The (11-20) surface of Sc3HfC2S2 (space group P3m1) (6.8 Å film) was studied in HISS (remark: doubtful: it includes the strain energy of another functional's geometry), where its surface energy σ equals 2.06 J/m².

Within SevenNet-l3i5 (machine-learned potential), the (10-10) surface of ReB2-type RuB2 (space group P63/mmc) (5.0 Å film) is found to have a surface energy σ of 2.25 J/m².

S-site As (As_{S}) (next to 2 Ac, 3 Na and 1 Y) in Na2AcYS4 (space group #10) (1 in 16) was studied in r2SCAN+D3(BJ)-ATM, where its total magnetization of the cell equals 1 μB.

Within r2SCAN meta-GGA, the (100) surface of Cu2GaAsSe4 (space group I-42m) (5.7 Å film) is found to have a surface energy σ of 0.47 J/m².

Within rev-vdW-DF2, Mn4GaGe (space group #63) (remark: doubtful: it includes the strain energy of another functional's geometry) is found to have a heat of formation of 0.17 eV per atom.

Within vdW-DF-C09, the (100) facet of LiCaBi (space group #62) (7.7 Å film) (remark: doubtful: it includes the strain energy of another functional's geometry) is found to have a surface energy σ of 1.06 J/m².

Within r2SCAN meta-GGA, the (100) surface of AgCuZn2 (space group I-4m2) (7.4 Å film) (remark: doubtful) is found to have a work function φ of 4.27 eV.

Within HSE06 hybrid DFT, a neutral Cu vacancy (V_{Cu}) in Sc3HfCu2 (space group #123) (24-atom cell) is found to have a DOS within ~0.4 eV of E_F of 0.769 states/eV per atom.

A neutral Se-on-Sn antisite (site 1 of 4) in ZrSn4S7Se3 (space group P3m1) (45-atom cell) was studied in r2SCAN meta-GGA, where its calculated widest DOS gap near the Fermi level E_F equals 0.891 eV and its calculated gap between the highest occupied and lowest unoccupied levels equals 0.891 eV.

Within HSE06 hybrid DFT, ZrMo2O8 (space group #12) is found to have a lowest photon energy hν with α ≥ 10 μm⁻¹ of 4.527 eV, a power reflection coefficient at 589 nm of 13.11 %, an optical constant n at 589 nm of 2.135, a k (589 nm) of 0.000, an optical constant n at 193 nm of 1.926 and a k (193 nm) of 1.071.

The (100) surface of TaAu5 (space group C2/m) (11.9 Å film) was studied in r2SCAN+rVV10, where its surface energy σ equals 1.34 J/m².

The (100) facet of MgRu2Sn2 (space group #127) (11.2 Å film) was studied in DFT (PBEsol), where its DOS within ~0.2 eV of E_F equals 0.761 states/eV per atom.

Zr substituting for Hf in Hf2WCr3 (space group R-3m) (12.5% Zr) was studied in r2SCAN+rVV10, where its DOS within ~0.4 eV of E_F equals 0.610 states/eV per atom.

S-site I (I_{S}) (site 1 of 6) in WVS3Se (space group #156) (1 in 18) was studied in r2SCAN+D3(BJ), where its lattice constant a equals 3.212 Å, its ⟨d⟩ from the doped site to its 3 NNs equals 2.770 Å and its relative change in volume per atom equals 0.966 %.

Hf3Ti3CuTe2 (space group P-62m) was studied in PET-OMAD-S (machine-learned potential), where its G_H equals 52.11 GPa, its VRH Young's modulus equals 136.5 GPa, its C11 equals 199.2 GPa, its C12 equals 92.25 GPa, its C13 equals 87.32 GPa and its C33 equals 154.8 GPa.

Nb substituting for Al (site 3 of 3) in Al4CO4 (space group Cmc21) (12.5% Nb) was studied in rev-vdW-DF2, where its total magnetization of the cell equals 2 μB.

Within r2SCAN meta-GGA, the (010) surface of monoclinic wolframite-type CuWO4 (space group P2/c) (11.0 Å film) (remark: not the ground state; doubtful: two programs disagree under PBEsol) is found to have a net magnetization of 0.17 Bohr magnetons per atom.

Ir substituting for Co (site 1 of 2) in Ti6Co7Al16 (space group Fm-3m) (1 in 7) was studied in WC, where its DOS within ~0.4 eV of E_F equals 0.732 states/eV per atom.

Within r2SCAN+SOC, BaRhF6 (space group R-3m) is found to have a maximum local spin moment of 0.659 μB and a maximum absolute local orbital moment of 0.124 μB.

The (11-20) surface of AgInTe2 (space group P3m1) (9.1 Å film) was studied in DFT (PBEsol), where its CBM depth below vacuum equals 4.28 eV.

Within r2SCAN meta-GGA, the (100) facet of Rh4Ni3Ge (space group #139) (7.6 Å film) is found to have a DOS within ~0.2 eV of E_F of 0.963 states/eV per atom, a spin polarisation near the Fermi level of -51.06 % and a maximum local spin moment of 1.111 μB.

Within DFT (PBEsol), the (010) facet of LiVTiSe4 (space group #8) (5.2 Å film) is found to have a surface energy σ of 0.61 J/m².

Within SevenNet-0 (machine-learned potential), K-site Ba (Ba_{K}) in KCdCO3F (space group #188) (1 in 6) is found to have a substitution energy E_sub of -2.67 eV.

Ti3CrCuTe8 (space group #160) was studied in DFT (PBEsol), where its atomic volume equals 25.2 Å^3/atom.

Within DFT-LDA, Y5ScAl4 (space group #123) is found to have a DOS within ~0.4 eV of E_F of 0.775 states/eV per atom.

Within LAK, Sr4SnPbS6 (space group C2) is found to have a harmonic mean of the directional hole effective masses of 1.300 mₑ and a median of the energy distribution of optical transitions of 5.245 eV.

The (101) facet of BaMgPF (space group #129) (7.8 Å film) was studied in HSE06 hybrid DFT, where its calculated VBM–CBM gap equals 2.12 eV.

Within DFT-LDA, an isolated sheet of GeBi2Se4 (space group #160) (1 layer) (remark: doubtful) is found to have a work function φ of 5.09 eV.

Within r2SCAN meta-GGA, the (010) facet of CaMg5Cu2 (space group #71) (4.1 Å film) (remark: doubtful) is found to have a DOS within ~0.2 eV of E_F of 0.766 states/eV per atom.

Within MACE-MPA-0 (machine-learned potential), Sr3EuMg4Bi8 (space group #38) is found to have a heat of formation of -0.59 eV per atom.

Within r2SCAN meta-GGA, the (101) facet of CaLa2O2 (space group #139) (12.0 Å film) is found to have an average nearest-neighbor distance ⟨d_NN⟩ of 2.606 Å, an extent of the slab's atomic coordinates along the surface normal of 10.35 Å and a min. internuclear distance of 2.260 Å.

Within HSE06 hybrid DFT, the (100) facet of Zr2AuGe2 (space group #127) (6.8 Å film) is found to have a calculated VBM–CBM gap of 0.00 eV.